Computed values

LC-ωPBE-D3(BJ)/SMD//B3LYP-D4 gives aqueous-phase rupture of the Si–O linkage in SiF₃-OSiH₃, a cluster mimicking SiO₂, by OH⁻ in the presence of N(CH₃)₄⁺ (3 additional explicit water molecules, 1 M preassociated etchant, associative pathway) (remark: this method missed its lab check; no saddle was found, so a constrained structure stands in for it; in ωB97M-V/SMD it lies below a neighboring minimum, so is no barrier from that side) a Gibbs energy of the first transition state relative to the separated reactants (Si-O forms and H transfer, 25 °C) of 28.3 kJ/mol.

r2SCAN-D4/SMD//B3LYP-D4 gives Ge–O bond cleavage in Ge(OH)F₂-OGe(OH)₃ (a cluster model of GeO₂) by F⁻ in aqueous solution (associative attack at 1 molar etchant, with 3 more water molecules included explicitly) (remark: this method missed its lab check; in ωB97M-V/SMD it lies below a neighboring minimum, so is no barrier from that side) a Gibbs energy of the first transition state relative to the separated reactants (Ge-F forms, 25 °C) of -8.5 kJ/mol.

LC-ωPBE-D3(BJ)/SMD//B3LYP-D4 predicts that the aqueous cleavage of the Ge-H bond of Ge(GeH3)2F-H (a cluster model of germanium) by F⁻ (3 further explicit waters, etchant at 1 mol/L, associative path) (remark: this method missed its lab check; no saddle was found, so a constrained structure stands in for it; in ωB97M-V/SMD it lies below a neighboring minimum, so is no barrier from that side) has a Gibbs energy of the first transition state relative to the separated reactants (Ge-F forms, 25 °C) of 31.4 kJ/mol.

ωB97M-V/C-PCM//B3LYP-D4 predicts that Si–O bond cleavage in SiF₃-OSi(OSiH₃)₃ (a cluster model of SiO₂) by F⁻ in aqueous solution (associative attack at 1 molar etchant, with 3 more water molecules included explicitly) (remark: this method missed its lab check; no saddle was found, so a constrained structure stands in for it) has a Gibbs energy of the first transition state relative to the separated reactants (Si-F forms, 25 °C) of 33.6 kJ/mol.

ωB97M-V/SMD//B3LYP-D4 predicts that the aqueous cleavage of the Si-N bond of SiF3-NHSiH3 (a cluster model of silicon nitride) by NH2OH (by its O) (associative attack at 1 molar etchant, with 3 more water molecules included explicitly) (remark: this method missed its lab check; no saddle was found, so a constrained structure stands in for it) has a Gibbs energy of the first transition state relative to the separated reactants (Si-O forms, 25 °C) of 25.5 kJ/mol.

ωB97M-V/C-PCM//B3LYP-D4 predicts that HF-mediated Si–N bond breaking with H₃O⁺ participation in the SiF₃-NHSiH₃ cluster model of SiN_x in aqueous media (3 additional explicit water molecules, 1 M preassociated etchant, associative pathway) (remark: this method missed its lab check; the vibrations don't confirm a saddle) has a Gibbs energy of the first transition state relative to the separated reactants (Si-F forms and H transfer, 25 °C) of 43.3 kJ/mol.

LC-ωPBE-D3(BJ)/SMD//B3LYP-D4 predicts that H₂O₂-mediated Si–Si oxidation in water at the SiF₂-Si edge unit of a Si(100) cluster model (ten-atom Si cage, dangling bonds saturated with hydrogen) (3 additional explicit water molecules, 1 M etchant, stepwise oxidation) (remark: this method missed its lab check; in ωB97M-V/SMD it lies below a neighboring minimum, so is no barrier from that side) has a Gibbs energy of the first transition state relative to the separated reactants (Si-O forms and H transfer, 25 °C) of 34.5 kJ/mol.

r2SCAN-D4/SMD//B3LYP-D4 predicts that the aqueous-phase oxidation of SiH(OH)₂-GeH₃ (a model cluster for SiGe) with H₂O₂ at the Si-Ge bond (3 additional explicit water molecules, 1 M etchant, stepwise oxidation) (remark: this method missed its lab check; in ωB97M-V/SMD it lies below a neighboring minimum, so is no barrier from that side) has a Gibbs energy of the first transition state relative to the separated reactants (Si-O forms and H transfer, 25 °C) of 59.0 kJ/mol and a Gibbs energy of the second transition state relative to the separated reactants (2 H transfers, 25 °C) of 52.7 kJ/mol.

DLPNO-CCSD(T)/CBS//B3LYP-D4 plus ωB97M-V/SMD solvation gives Si-Ge bond breaking by HF(aq) in SiGe modeled as a SiH₂(GeH₃)-GeH₃ cluster (associative attack at 1 molar etchant, with 3 more water molecules included explicitly) (remark: this method missed its lab check; in ωB97M-V/SMD it lies below a neighboring minimum, so is no barrier from that side) a Gibbs energy of the first transition state relative to the separated reactants (Si-F forms and 2 H transfers, 25 °C) of 87.5 kJ/mol and a Gibbs energy of the third transition state relative to the separated reactants (H transfer, 25 °C) of 93.8 kJ/mol.

ωB97M-V/C-PCM//B3LYP-D4 predicts that Ge–Si bond cleavage in Ge(OH)₂F-SiH₃ (a cluster model of SiGe) by F⁻ in aqueous solution (associative attack at 1 molar etchant, with 3 more water molecules included explicitly) (remark: this method missed its lab check; in ωB97M-V/SMD it lies below a neighboring minimum, so is no barrier from that side) has a Gibbs energy of the first transition state relative to the separated reactants (Ge-F forms, 25 °C) of 1.9 kJ/mol and a Gibbs energy of the third transition state relative to the separated reactants (H transfer, 25 °C) of 136.4 kJ/mol.

r2SCAN-D4/SMD//B3LYP-D4 gives the aqueous cleavage of the Si-Br bond of SiH2(SiH3)-Br (a cluster model of silicon after a halogen's etch) by HF2⁻ (3 further explicit waters, etchant at 1 mol/L, associative path) (remark: this method missed its lab check; no saddle was found, so a constrained structure stands in for it; in ωB97M-V/SMD it lies below a neighboring minimum, so is no barrier from that side) a Gibbs energy of the first transition state relative to the separated reactants (Si-F forms, 25 °C) of 26.1 kJ/mol.

ωB97M-V/SMD//B3LYP-D4 gives the aqueous cleavage of the Si-N bond of Si(OH)3-NH2 (a cluster model of silicon nitride) by H2SO4 (3 further explicit waters, etchant at 1 mol/L, its parts already together, associative path) (remark: this method missed its lab check; in ωB97M-V/SMD it lies below a neighboring minimum, so is no barrier from that side) a Gibbs energy of the first transition state relative to the separated reactants (Si-O forms and H transfer, 25 °C) of -21.0 kJ/mol.

ωB97M-V/SMD//B3LYP-D4 gives the aqueous cleavage of the Si-O bond of SiF3-OSi(NH2)3 (a cluster model of silicon oxynitride) by water (helped by H3PO4) (3 further explicit waters, etchant at 1 mol/L, associative path) (remark: this method missed its lab check; no saddle was found, so a constrained structure stands in for it) a Gibbs energy of the first transition state relative to the separated reactants (Si-O forms, 25 °C) of 11.5 kJ/mol.

ωB97M-V/C-PCM//B3LYP-D4 gives the aqueous oxidation of the Si-H bond of Si(OSiH3)2(SiH3)-H (a cluster model of silicon's native oxide) by HO2⁻ (3 further explicit waters, etchant at 1 mol/L, multistep oxidation) (remark: this method missed its lab check; no saddle was found, so a constrained structure stands in for it; in ωB97M-V/SMD it lies below a neighboring minimum, so is no barrier from that side) a Gibbs energy of the first transition state relative to the separated reactants (Si-O forms, 25 °C) of 25.3 kJ/mol.

r2SCAN-D4/SMD//B3LYP-D4 gives the aqueous cleavage of the Si-Ge bond of SiH2(GeH3)-GeH3 (a cluster model of SiGe) by NH2O⁻ (3 further explicit waters, etchant at 1 mol/L, associative path) (remark: this method missed its lab check; no saddle was found, so a constrained structure stands in for it) a Gibbs energy of the first transition state relative to the separated reactants (Si-O forms, 25 °C) of 29.6 kJ/mol.

ωB97M-V/C-PCM//B3LYP-D4 predicts that Ga-As bond breaking by H₃PO₄(aq) in GaAs modeled as a Ga(OH)₂(H₂O)-AsH₂ cluster (1 further explicit water, etchant at 1 mol/L, a path on which the metal first binds the new group) (remark: this method missed its lab check; includes the metal's uptake of water; the metal may hold too few waters) has a Gibbs energy of the first transition state relative to the separated reactants (Ga-O forms, 25 °C) of 25.1 kJ/mol, a Gibbs energy of the first intermediate relative to the separated reactants (with the bond whole and a new group other than water on the metal, 25 °C) of -37.8 kJ/mol, a Gibbs energy of the second transition state relative to the separated reactants (2 H transfers, 25 °C) of 36.6 kJ/mol, a Gibbs energy of the second intermediate relative to the separated reactants (with the bond whole and a new group other than water on the metal, 25 °C) of 33.8 kJ/mol and a Gibbs energy of the product complex relative to the separated reactants (25 °C) of -20.3 kJ/mol.

r2SCAN-D4/SMD//B3LYP-D4 predicts that Si–O bond cleavage in SiH₃–OSiH₃ (hydrogen silsesquioxane cluster model) by HF with H₃O⁺ in aqueous solution (3 additional explicit water molecules, 1 M preassociated etchant, associative pathway) (remark: this method missed its lab check; in ωB97M-V/SMD it lies below a neighboring minimum, so is no barrier from that side) has a Gibbs energy of the first transition state relative to the separated reactants (Si-F forms and 2 H transfers, 25 °C) of 53.7 kJ/mol and a Gibbs energy of the second transition state relative to the separated reactants (H transfer, 25 °C) of 48.8 kJ/mol.

LC-ωPBE-D3(BJ)/SMD//B3LYP-D4 gives the aqueous cleavage of the Si-Cl bond of Si(OSiH3)3-Cl (a cluster model of SiO2 with leftover Cl) by F⁻ (associative attack at 1 molar etchant, with 3 more water molecules included explicitly) (remark: this method missed its lab check; in ωB97M-V/SMD it lies below a neighboring minimum, so is no barrier from that side) a Gibbs energy of the first transition state relative to the separated reactants (Si-F forms, 25 °C) of 48.2 kJ/mol.

PBE0-D3(BJ)/SMD//B3LYP-D4 gives the aqueous cleavage of the Si-H bond of Si(SiH3)(CH3)(OH)-H (a cluster model of silicon with carbon) by F⁻ (associative attack at 1 molar etchant, with 3 more water molecules included explicitly) (remark: this method missed its lab check; in ωB97M-V/SMD it lies below a neighboring minimum, so is no barrier from that side) a Gibbs energy of the first transition state relative to the separated reactants (Si-F forms, 25 °C) of 50.5 kJ/mol and a Gibbs energy of the third transition state relative to the separated reactants (H transfer, 25 °C) of 61.8 kJ/mol.

ωB97M-V/SMD//B3LYP-D4 gives Si-Br acid hydrolysis of SiH₂(SiH₃)-Br with H₃O⁺ (halogen-etched Si cluster model, aqueous) (associative attack at 1 molar etchant, with 3 more water molecules included explicitly) (remark: this method missed its lab check; no saddle was found, so a constrained structure stands in for it; probably too high, as the hydronium must stay beside the bond) a Gibbs energy of the first transition state relative to the separated reactants (Si-O forms, 25 °C) of 54.4 kJ/mol.

PBE0-D3(BJ)/SMD//B3LYP-D4 gives the reaction GeH(GeH₃)F-GeH₃ + HF₂⁻ (Ge-Ge cleavage, aqueous, Ge cluster model) (associative attack at 1 molar etchant, with 3 more water molecules included explicitly) (remark: this method missed its lab check; no saddle was found, so a constrained structure stands in for it) a Gibbs energy of the first transition state relative to the separated reactants (Ge-F forms, 25 °C) of 43.4 kJ/mol and a Gibbs energy of the second transition state relative to the separated reactants (Ge-Ge breaks, 25 °C) of 139.5 kJ/mol.

PBE0-D3(BJ)/SMD//B3LYP-D4 predicts that the aqueous cleavage of the Si-C bond of SiF3-CH3 (a cluster model of a low-k organosilicate) by HF2⁻ (no further explicit waters, etchant at 1 mol/L, associative path) (remark: this method missed its lab check; no saddle was found, so a constrained structure stands in for it; in ωB97M-V/SMD it lies below a neighboring minimum, so is no barrier from that side; with so few waters the separated reactants lie too high, so the etchant seems too reactive) has a Gibbs energy of the first transition state relative to the separated reactants (Si-F forms, 25 °C) of 25.9 kJ/mol.

ωB97M-V/SMD//B3LYP-D4 predicts that H₃PO₄-assisted hydrolysis of the Si–N bond in the silicon nitride cluster model Si(NH₂)₂(OH)-NHSiH₃ in aqueous solution (associative attack at 1 molar etchant, with 3 more water molecules included explicitly) (remark: this method missed its lab check; the vibrations don't confirm a saddle) has a Gibbs energy of the first transition state relative to the separated reactants (Si-O forms, 25 °C) of 14.4 kJ/mol.

ωB97M-V/C-PCM//B3LYP-D4 gives the Ge wet-etch step modeled by Ge-Ge cleavage of the GeH(OH)₂-GeH₃ cluster with F⁻(aq) (associative attack at 1 molar etchant, with 3 more water molecules included explicitly) (remark: this method missed its lab check; in ωB97M-V/SMD it lies below a neighboring minimum, so is no barrier from that side) a Gibbs energy of the first transition state relative to the separated reactants (Ge-F forms, 25 °C) of 35.3 kJ/mol.